Simulation summary

| Crystal | Space group | Case | Theory | Remark | Result |
|---|---|---|---|---|---|
| CH2 adsorbed on Al/Rh-terminated RhAl(110) precovered with 7.9 CH3 per nm² | - | 1.01 nm² cell | rev-vdW-DF2 | - | shortest bond from adsorbate C to surface Al 2.08 Å; shortest bond from adsorbate C to surface Rh 2.40 Å; C-H bond length within the adsorbate 1.11 Å |
| interstitial hydrogen near the interface between amorphous Y2O3 and the underlying amorphous SiO2 | - | 3.8 Å into the amorphous Y2O3 from interface 1, bonded to 1 O at charge +2, bonded to 3 Y at charge -1 | HISS | one site in one model; its depth differs with its charge; the same calculation in HSE06 missed its lab check | transition level above valence band of amorphous Y2O3 (+1/-1) 3.70 eV |
| amorphous Ga-Zn mixed oxide with a molar Ga-to-Zn ratio of 2:1 | - | O atom (bonded to 2 Ga and 1 Zn; 3.21 Å from the defect) at an O vacancy (charge 0; the missing O was bonded to 3 Ga; nearest metals Ga at 1.3 Å, Ga at 1.8 Å, Ga at 2.9 Å, Zn at 3.4 Å and Ga at 3.5 Å) | HSE06 on r2SCAN geometries | such values missed their lab check; a learned potential made the glass; includes a lasting rearrangement of the glass | quadrupole coupling C_Q of ¹⁷O 5.91 MHz |
| Ge DB (Ge_2Si back-bonded) near SiO2/relaxed Si0.25Ge0.75(001) | - | 0.5 Å into the Si0.25Ge0.75 from interface 2, total charge 0, reaction: Ge• + H2O → Ge-OH + H | r2SCAN+rVV10 | one path at one site in one model; the released atom ends up bonded, not free; an end point may not be fully relaxed; the path dips below its end; not checked against measurements | energy of the final state relative to the neutral dangling bond alone and H2O in the gas 1.10 eV |
| encounter complex in the gas-phase protolytic reaction of Ni(NH2)Cl with NH3 yielding Ni(NH2)2 and HCl | - | triplet | ωB97X-D3(BJ) | - | entropy at 298 K and 1 bar relative to the separated reactants -125.2 J/(mol K); total Hirshfeld charge on the first reactant's atoms -0.26 e; net spin population on the first reactant's atoms 1.94 |
| am-Ga2O3 | - | O atom (bonded to 3 Ga; 3.68 Å from the defect) at interstitial H (charge -1; as a hydroxyl; nearest metals Ga at 2.5 Å, Ga at 2.6 Å, Ga at 2.9 Å, Ga at 3.2 Å and Ga at 3.2 Å) | r2SCAN meta-GGA | such values missed their lab check; a learned potential made the glass; it may ionize in a larger cell; metals trap two of the electrons | quadrupole coupling C_Q of ¹⁷O 6.39 MHz; field-gradient asymmetry η 0.04 |
| cassiterite (tin(IV) oxide) | - | nitrogen–vacancy complex (N_O–V_O), charge +1, Cs but nearly C2v symmetry, local vibrational mode: the only one | PBEsol at r2SCAN's lattice | its lab check passed, but had no case like this | harmonic wavenumber 810 cm-1 |
| amorphous In-Zn mixed oxide with a molar In-to-Zn ratio of 1:3 | - | Zn atom (bonded to 4 O; to 5 O without the defect; 3.76 Å from the defect) at interstitial H (charge -1; as H on metal; nearest metals Zn at 1.6 Å, Zn at 1.7 Å, Zn at 2.0 Å, Zn at 2.6 Å and Zn at 3.4 Å) | LAK on r2SCAN geometries | such values missed their lab check; a learned potential made the glass; usually not the lowest form at this charge | quadrupole coupling C_Q of ⁶⁷Zn -19.2 MHz |
| gas-phase ligand exchange Ti(N(CH3)2)3Cp + SiH2Cl2 → Ti(N(CH3)2)2CpCl + SiH2ClN(CH3)2 | - | - | transition-state theory with Eckart tunneling on ωB97M-V//ωB97X-D3(BJ) | not checked against measurements | log10 of the reaction probability per collision (100 °C, high-pressure limit) -11.7; log10 of the reaction probability per collision (200 °C, high-pressure limit) -11.0; log10 of the reaction probability per collision (300 °C, high-pressure limit) -10.5; log10 of the reaction probability per collision (400 °C, high-pressure limit) -10.1 |
| orthorhombic RhSi (rhodium monosilicide) | Pnma | vanadium substitutional on rhodium | optB86b-vdW on r2SCAN geometries | not checked against measurements | solution energy (against bulk V and bulk Rh) 1.48 eV |
| CoSi2 | Fm-3m | He migration by the interstitial mechanism, on the way He takes a site of Co and pushes that atom out | r2SCAN meta-GGA | not checked against measurements | migration barrier for diffusion in three dimensions (without zero-point energy) 2.46 eV; migration barrier for diffusion in three dimensions (with zero-point energy) 2.44 eV |
| trigonal SnS2 (stannic sulfide) | P-3m1 | 1T polytype, in tension along [2-1-10], other stresses relaxed | rev-vdW-DF2 | past the first instability in r2SCAN+rVV10 | true tensile stress (at 17.5% tensile strain) 9.60 GPa; true tensile stress (at 20% tensile strain) 10.1 GPa; true tensile stress (at 22.5% tensile strain) 10.4 GPa; true tensile stress (at 25% tensile strain) 10.6 GPa; true tensile stress (at 27.5% tensile strain) 10.7 GPa; true tensile stress (at 30% tensile strain) 10.6 GPa |
| interstitial H in amorphous In-Ga-Zn oxide (In:Ga:Zn = 1:2:1) | - | 171-atom sample no. 6 | HSE06 (relaxed in HSE06) + transition-state theory with r2SCAN prefactors | a learned potential made the glass; the activation energy is too high, to judge by measurements | activation energy of the defect's diffusivity (charge +1, 100 to 400 °C) 0.84 eV; log10 of the diffusivity's Arrhenius prefactor in cm²/s (charge +1, 100 to 400 °C) -2.5 |
| amorphous In-Ga-Zn oxide (In:Ga:Zn = 10:1:1) | - | O atom (bonded to 4 In at 2.09 to 2.53 Å), defect-free, quenched sample 5 | HSE06 on r2SCAN geometries | such values missed their lab check; a learned potential made the glass | quadrupole coupling C_Q of ¹⁷O 2.97 MHz |
| a-InGaZnO (In:Ga:Zn = 4:1:1) | - | O atom (bonded to 2 In and 2 Ga; 2.82 Å from the defect) at interstitial H (charge -1; as H on metal; nearest metals Zn at 1.8 Å, In at 1.8 Å, Zn at 3.2 Å, Ga at 3.4 Å and Ga at 3.7 Å) | r2SCAN meta-GGA | such values missed their lab check; a learned potential made the glass; usually not the lowest form at this charge; includes a lasting rearrangement of the glass | quadrupole coupling C_Q of ¹⁷O -3.76 MHz; field-gradient asymmetry η 0.46 |
| H loss from adsorbed SiH3Cl to give SiH2Cl* and H* on the Ni/Si termination of NiSi(111) after preadsorption of 1.7 CH2CHCH2/nm² | - | 1.16 nm² cell | r2SCAN+rVV10//rev-vdW-DF2 | the same calculation in rev-vdW-DF2 missed its lab check on clean surfaces' barriers; the barrier may be too low, as DFT didn't follow the whole path | activation barrier from the adsorbed reactant 0.01 eV; reverse activation barrier from the separately adsorbed products 1.22 eV; energy of the transition state relative to the gas-phase reactant -0.62 eV |
| polar orthorhombic (Pca21) HfO2 with Ti on 12.5% of the cation sites | - | (001) film at -2% biaxial strain, one quasi-random Hf28Ti4O64 cell, uniform polarization reversal with the polar and spacer layers swapping roles | DFT-LDA | not checked against measurements | switching barrier 85.9 meV per formula unit; energy of the reversed state relative to the start, with the dopants left in place 0.5 meV per formula unit; spontaneous polarization (half the charge switched along c) 65.1 μC/cm² |
| fluorosilicate glass (SiOF) with 7% F (modelled as Si36F8O68) | - | reaction Si-O + H2S → Si-SH + H-O of one molecule with one Si-O bond, at one 1.62 Å bond picked for a low transition state, with the attacked Si bonded to 1 F and 3 O, and the leaving O to 2 Si at an angle of 122° to the bond, at the transition state | r2SCAN+rVV10 | the glass is a bond-switching model | imaginary wavenumber with the rest of the glass held still 731 cm-1; distance from the attacked Si to the leaving O 1.79 Å; distance from the attacked Si to the molecule's S 2.38 Å; distance from the molecule's S to the transferred H 1.63 Å; distance from the leaving O to the transferred H 1.19 Å |
| amorphous InGaZnO4 with a surface OH density of 6.9 nm⁻² | - | band of the antisymmetric Si-Cl stretch of Cl bonded to Si (2 modes per cell) at the reacting site after the step O-Si(SiCl3)Cl2* + H2O → O-Si(SiCl3)Cl(OH)* + HCl (earlier: Si2Cl6 binds at O-H and loses Cl as HCl; SiCl3 = trichlorosilyl), 1.2 nm² cell | DFT (PBEsol) | one small patch, and a learned potential made the glass; another conformer than in r2SCAN+rVV10; the product may have lower forms | mean length of the stretching bonds 2.050 Å |
| near-interface V_Ga, fully strained (pseudomorphic) In0.5Ga0.5As on InP(001) | - | 2.3 Å into the In0.5Ga0.5As from interface 1, at a site bonded to 4 As | r2SCAN meta-GGA | one site in one model; shallow levels aren't counted; the defect moves or rebonds away from this site | stable charge across the gap of In0.5Ga0.5As 1 e |
| alpha-quartz germanium(IV) oxide | P3121 | nitrogen–yttrium complex (N_O–Y_Ge), charge +1, spin 1/2, about C1 symmetry, nucleus: Ge with 3 O at 1.73 to 1.79 Å and 1 N at 1.89 Å, part of the defect, 1.89 Å from the atom with the most spin | HSE06 hybrid DFT | a lower, rearranged state exists; the isotropic part lacks core polarization | isotropic ⁷³Ge hyperfine coupling a 19.0 MHz; axial ⁷³Ge hyperfine coupling b (A∥ = a + 2b) 0.56 MHz |
| zinc-blende BP | F-43m | Li on B's site | DD-RSH-CAM | unreliable, as a larger cell changes the relaxation energy greatly | relaxation energy (hole capture at charge -2) 0.15 eV; mean phonon energy (hole capture at charge -2) 82 meV |
| hexagonal Ge3N4 (trigermanium tetranitride) | P63/m | β-Si3N4-type structure, in shear on (01-10) along [0001], other stresses relaxed | HSE06 on r2SCAN geometries | on a coarse k-mesh that may miss the band edges | band gap (at r2SCAN's highest stress) 3.23 eV |
| oxidative addition Mo(CH2CHCHCH2)2(g) + NH3(g) → MoH(CH2CHCHCH2)2(NH2)(g) | - | - | transition-state theory with Eckart tunneling on PBE0-D3(BJ)//ωB97X-D3(BJ) | the same calculation in ωB97M-V missed its lab check on rates; needs a change of spin, so may be far slower; another path, which needs no crossing of spins, may set the rate; may be far slower at low pressure | log10 of the rate constant in cm³ molecule⁻¹ s⁻¹ (100 °C, singlet path, high-pressure limit) -17.2; log10 of the rate constant in cm³ molecule⁻¹ s⁻¹ (200 °C, singlet path, high-pressure limit) -16.8; log10 of the rate constant in cm³ molecule⁻¹ s⁻¹ (300 °C, singlet path, high-pressure limit) -16.5; log10 of the rate constant in cm³ molecule⁻¹ s⁻¹ (400 °C, singlet path, high-pressure limit) -16.2 |
| a single S adatom on Ag(111) | - | - | r2SCAN+rVV10 | not checked against measurements | adsorption energy from the free atom (negative if bound) -3.789 eV |
| otherwise H-saturated Si(110) surface | - | band of the Si-H stretch of SiH bonded to three Si (mixed with the As-H stretch of AsH2 bonded to Ge; 2 modes per cell) at the reacting site after the step AsH3(g) → AsH2* + H* (at two bonded surface atoms (bare Ge and bare Ge)), 1.3 nm² cell | r2SCAN+rVV10 | the product may have lower forms | mean length of the stretching bonds 1.492 Å; Cartesian force constant between the bond's two atoms (along the bond) 16.0 eV/Å²; share of the named motion in the band 73 % |
| amorphous In-Zn mixed oxide with a molar In-to-Zn ratio of 2:1 | - | In atom (bonded to 5 O; 3.51 Å from the defect) at an O vacancy holding two H (charge 0; as two H on metals; the missing O was bonded to 1 In and 2 Zn; nearest metals Zn at 2.0 Å, In at 2.1 Å, Zn at 2.3 Å, In at 3.4 Å and In at 3.4 Å) | r2SCAN meta-GGA | such values missed their lab check, which had only other elements; a learned potential made the glass | quadrupole coupling C_Q of ¹¹⁵In -232 MHz; field-gradient asymmetry η 0.86 |
| adsorbate-free Cu(100) surface | - | ordered monolayer of the phosphonic acid C11H23O3P (R-PO(OH)2 → RPO3H* + ½ H2, R = undec-10-enyl), 5.26 molecules per nm², 2 per cell | BEEF-vdW on rev-vdW-DF2 geometries | not checked against measurements; a proton has passed between the heads, so the equation gives their average form | reaction energy per molecule (from the uncoated surface and the gas, negative if favourable) -1.74 eV |
| zinc-blende InP | F-43m | C on P's site next to O on P's site, charge 0, Cs symmetry, local vibrational mode: the 4th highest of 6 | r2SCAN meta-GGA | the structure may be metastable in r2SCAN | harmonic wavenumber 391 cm-1; harmonic wavenumber (¹⁸O in place of ¹⁶O at the defect's O) 371 cm-1 |
| hydroxylated wurtzite ZnO(10-10) bearing terminal OH, bridging OH and H2O at 3.0, 3.0 and 3.0 per nm² respectively | - | Si atom (in Cl5Si2; bonded to 3 Cl and Si) of the adsorbed product of the step O-H* + Si2Cl6 → O-Si(SiCl3)Cl2* + HCl (SiCl3 = trichlorosilyl), coverage 0.75 per nm² | r2SCAN+rVV10 | the product may have lower forms | shortest bond length Si-Cl 2.03 Å; longest bond length Si-Cl 2.06 Å; bond length Si-Si 2.33 Å; height above the adsorbate-free surface's top heavy atom 2.6 Å |
| zinc-blende SiGe | - | silver substitutional on silicon, an ordered alloy, net spin 1 μB at charge 0 and 2 μB at charge -1 | HISS | the spin is unsure; such barriers missed their lab check, and real ones can be far lower | Marcus capture barrier (hole capture at charge -1) 0.61 eV |
| a single Ag adatom at an A step (with a square microfacet) of Zr(0001) | - | - | transition-state theory on RPBE with PBEsol's prefactor | the same calculation in r2SCAN+rVV10 missed its lab check on barriers; the program warned about an electronic state; the slab's magnetism may be an artefact | rate per path of descending the step by a hop (25 °C) 750000 s⁻¹; rate per path of descending the step by a hop (100 °C) 1.4e+07 s⁻¹; rate per path of descending the step by a hop (250 °C) 3.7e+08 s⁻¹; rate per path of descending the step by a hop (400 °C) 2.3e+09 s⁻¹ |